At the RPBE on rescaled r2SCAN geometries level, a pair of substitutional titanium atoms on the Cu sublattice of copper (Cu) (Fm-3m) (108-site supercell) (remark: not checked against measurements; the interaction reaches far, so further shells and periodic images may matter; only an order of magnitude, with no vibrational entropy) shows a base-10 logarithm of the mass-action constant for pair formation at 100 °C (dilute solution, concentrations per host atom) of 2.7 and a base-10 logarithm of the mass-action constant for pair formation at 400 °C (dilute solution, concentrations per host atom) of 2.0.